Calculated properties

With r²SCAN, we obtain for substitutional gallium on the zinc site in ordered Mg₀.₂₅Zn₀.₇₅Se in P4̄3m, cubic (chemically ordered alloy) a minimum Ga–Se interatomic distance in charge state +1 of 2.43 angstrom and a Δr(Ga) from the lattice site, q = +1 of 0.02 angstrom.
Calculations on substitutional potassium on the germanium site in ordered GeSe₀.₂₅S₀.₇₅ in P1̄, triclinic (ordered-alloy cell, site 2i, S coordination number 3, mean interatomic distance to these S atoms 2.44 Å) with r2SCAN+rVV10 yield a Q_Bader(K), q = -1 of 0.77 e.
With ωB97M-V/SMD//B3LYP-D4, we obtain for the cleavage by aqueous H₃PO₄ of the Sn–N bond in a SnF₃-NHSn(OH)₃ cluster modeling the oxidized surface of tin nitride (3 added explicit waters, c(etchant) = 1 mol/L, via initial addition of the new group to the metal) (remark: this method missed its lab check; includes the metal's uptake of water; the metal may hold too few waters; forms with a further bridge, which can be much lower, were left out) a reactant complex (RC) electronic energy relative to infinitely separated reactants of -262.0 kJ mol⁻¹, an electronic energy of the first transition state (Sn-O bond formation) relative to the separated reactants of -234.0 kJ mol⁻¹, an INT electronic energy vs. separated reactants (non-water ligand added to metal, target bond unbroken) of -283.1 kJ mol⁻¹, an electronic energy of TS2 (Sn-N bond cleavage) relative to the separated reactants of -202.9 kJ mol⁻¹ and an electronic energy of the post-reactive complex measured from the reactants at infinite separation of -302.1 kJ mol⁻¹.
Calculations on a pair of substitutional silicon (replacing molybdenum) and interstitial hydrogen atoms in Mo in Im3̄m, cubic (supercell with 108 lattice sites) with RPBE on rescaled r2SCAN geometries (remark: not checked against measurements; only an order of magnitude, with no vibrational entropy) yield a log₁₀ K_pair at 100 °C (dilute-limit equilibrium ratio of pair concentration to the product of isolated-solute concentrations, all per host atom) of 1.6 and a log₁₀ K_pair at 400 °C (dilute-limit equilibrium ratio of pair concentration to the product of isolated-solute concentrations, all per host atom) of 1.4.
With rev-vdW-DF2, we obtain for the band of the antisymmetric C-H stretch of CH3 bonded to Al (4 modes per cell) at the reacting site before the step O-H* + O-AlMe2* → (O)2AlMe* + CH4 (earlier: AlMe3 monomer binds at O-H and loses Me as CH4) on amorphous InGaZnO₄ with a surface OH density of 6.9 nm⁻² (slab model with a cell area of 1.2 nm²) (remark: such values missed their lab check in r2SCAN+rVV10; one small patch, and a learned potential made the glass) a harmonic freq. (intensity-weighted avg.) of 2976 1/cm.
With LAK ΔSCF on r2SCAN geometries, we obtain for a Ti atom (bonded to 4 N at 1.94 to 2.14 Å and 1 O at 2.23 Å; 2.8 Å from the defect's centre; in the electrode's outer plane) at Al on N's site (2.0 Å into the amorphous SiO2 from the electrode's outer plane) in a stack of metal-insulator-metal stack (amorphous SiO₂, TiN(001) electrodes, O excess of 1.7 atoms/nm²) (remark: atoms' shifts narrowly missed their lab check; one small model of the interface; atoms move off their sites) a Ti 2p3/2 BE (vs. E_F, calibrated to one measured line) of 454.99 eV and a Ti 2p core-level shift (CLS) referenced to the mean binding energy within the electrode in the absence of the defect of 0.02 eV.
Calculations on the ligand transfer F* + AlCl(CH3)2 → Cl* + AlF(CH3)2, which hands Cl to a top La atom (originally bonded to 9 F; already with 2 Cl in place of as many F) on LaF₃(0001) facet (in-plane supercell area: 1.33 nm2) with rev-vdW-DF2//r2SCAN+rVV10 (remark: r2SCAN+rVV10 missed its lab check on barriers; a higher saddle may lie on the way; a lower path may exist; a more strongly bound state lies off this path; the saddle may be that of another motion) yield an effective barrier including desorption, defined as the largest rise from any state to a later state of 1.66 eV.
Calculations on a Hf atom (bonded to 5 O at 1.89 to 2.20 Å; 2.8 Å into the amorphous HfO2 from the SiO2/HfO2 interface nearest the channel's lower face) in a stack of HfO₂/SiO₂ gate stack on Si(001) with PBEsol ΔSCF on HSE06 geometries (remark: atoms' shifts narrowly missed their lab check; one small model of the interface; a final state kept from drawing electrons into an empty level; the frozen core made Hf's shifts 21% too large in test molecules) yield a ΔBE(Hf 4f) vs. the amorphous HfO₂ interior mean of -0.05 eV, an initial-state contribution to the Hf 4f core-level shift relative to the mean line inside the amorphous HfO₂ of -0.18 eV and a final-state part of the Hf 4f CLS (vs. a-HfO₂ interior mean) of 0.13 eV.
With r2SCAN molecular dynamics, we obtain for the recoil ejection of H2O from the surface of rearranged form of amorphous Al2O3 with OH, then modified (added HF: 5.4 per nm²) (kick along the outward normal to the group H2O as a whole, which has no covalent bonds to the surface and whose O lies 0.96 Å below the highest atom, 1.11 nm² cell at 0 K) (remark: not checked against measurements; may be off, as the trajectory didn't conserve energy well; a learned potential made the glass) an outward translational energy of desorbed H₂O (estimated, 1.136 eV recoil) of 0.02 eV.
With HSE06 on r2SCAN geometries, we obtain for an In atom (bonded to 5 O at 2.05 to 2.21 Å) in amorphous In-Zn-O with In:Zn = 5:1 (defect-free quenched configuration #7) (remark: such values missed their lab check, which had only other elements; a learned potential made the glass; the sign means little, as η is near 1) a ¹¹⁵In quadrupole coupling C_Q (eQV_zz/h) of 139 MHz.
With RPBE on rescaled r2SCAN geometries, we obtain for a free-standing (001) slab, 0.57 nm thick, of PTa in I4₁md, tetragonal (asymmetric slab of 4 atomic layers, ordered F adlayer (9 atoms/nm²) on the Ta-terminated top surface, 300 K, transport along the lower-conductivity in-plane <100> direction) (remark: not checked against measurements) a width-normalized ballistic conductance at ΔE_F = -0.2 eV of 3.00 G₀/nm, a width-normalized ballistic conductance at ΔE_F = -0.1 eV of 2.56 G₀/nm, a width-normalized ballistic conductance at ΔE_F = +0.1 eV of 2.65 G₀/nm and a width-normalized ballistic conductance at ΔE_F = +0.2 eV of 2.43 G₀/nm.
With CCSD(T)//ωB97X-D3(BJ), we obtain for the gas-phase ligand-exchange reaction MoI₄ + SiCl₄ → MoClI₃ + SiCl₃I (remark: not checked against measurements) a H(products) − H(reactants) at 298 K of 35.4 kJ mol⁻¹.